Calculated properties

DD-r²SCANH with spin-orbit coupling run on stannite Cu2ZnSiS4 (space group I-42m) finished: calculated VBM–CBM gap = 2.78 eV; vs measured: Cu2ZnSiS4 (α, orthorhombic): band gap = 3.04 eV
HSE run on defect chalcopyrite CdGa2Se4 (space group I-4) finished: calculated VBM–CBM gap = 2.44 eV; vs measured: band gap = 2.43 eV (single crystal, photoelectric measurements)
HSE run on monoclinic strontium orthosilicate finished: calculated VBM–CBM gap = 6.43 eV
HSE run on monoclinic yttrium niobate finished: calculated VBM–CBM gap = 5.23 eV; vs measured: band gap = 4.1 eV
HSE run on β-B4Gd2O9 finished: calculated VBM–CBM gap = 7.21 eV
r²SCAN run on monoclinic O9ScV3 (space group #15) finished: calculated VBM–CBM gap = 2.97 eV
r²SCAN+rVV10 run on monoclinic Ni2Se3Ta (space group #11) finished: calculated VBM–CBM gap = 0.00 eV
r²SCANh run on Mg7Hg4Zn4SnS16 (space group I-4) finished: calculated VBM–CBM gap = 0.93 eV